First-principles data

crystal	space group	system	functional	result
(110)-oriented CaMgLa2 surface	P4/mmm	11.3 Å slab	HSE06	electronic density of states near the Fermi level (within about 0.2 eV) 0.844 states/eV per atom
(110)-oriented InSn2Te4 surface	I-42d	7.4 Å slab	r2SCAN	electronic density of states near the Fermi level (within about 0.2 eV) 0.418 states/eV per atom
WSi2C3	-	(010) film, about 14 Å thick, orientation given in the ordered crystal's axes, with germanium in place of the outermost carbon	r2SCAN	electronic density of states near the Fermi level (within about 0.2 eV) 0.292 states/eV per atom
Cu3In	I4/mmm	-	PBEsol	electronic density of states near the Fermi level (within about 0.2 eV) 0.271 states/eV per atom
CrIrGa2	Fm-3m	(110) surface, 8.5 Å film	PBEsol	electronic density of states near the Fermi level (within about 0.2 eV) 0.424 states/eV per atom; spin polarization ratio near the Fermi energy 8.93 %; largest local spin magnetic moment μ_spin 3.138 Bohr magnetons
(001)-oriented Ba2InO4 surface	I4/mmm	13.1 Å slab	LDA	electronic density of states near the Fermi level (within about 0.2 eV) 1.288 states/eV per atom
(001)-oriented Ca3InGa surface	Cmcm	5.3 Å slab	HSEsol	electronic density of states near the Fermi level (within about 0.2 eV) 0.472 states/eV per atom
(100)-oriented Hf3NiGe2 surface	Pnma	10.6 Å slab	HISS	electronic density of states near the Fermi level (within about 0.2 eV) 0.363 states/eV per atom
HfTiMoNi	F-43m	-	PBEsol	electronic density of states near the Fermi level (within about 0.2 eV) 0.512 states/eV per atom; mean Fermi speed 3.375 10⁵ m/s; G_H 77.47 GPa; isotropic Young's modulus in the Voigt–Reuss–Hill (VRH) scheme 202.6 GPa; C11 287.6 GPa; C12 119.5 GPa
Co4Pt3	I4/mmm	(100) surface, 4.0 Å film	r2SCAN	electronic density of states near the Fermi level (within about 0.2 eV) 0.809 states/eV per atom; spin polarization ratio near the Fermi energy -61.25 %; largest local spin magnetic moment μ_spin 2.181 Bohr magnetons
(110)-oriented CdO surface	I4/mcm	10.8 Å slab	LDA	electronic density of states near the Fermi level (within about 0.2 eV) 0.120 states/eV per atom
(110)-oriented MnCoPtGa surface	F-43m	8.4 Å slab	PBEsol	electronic density of states near the Fermi level (within about 0.2 eV) 0.620 states/eV per atom; spin polarization ratio near the Fermi energy -9.39 %; largest local spin magnetic moment μ_spin 3.732 Bohr magnetons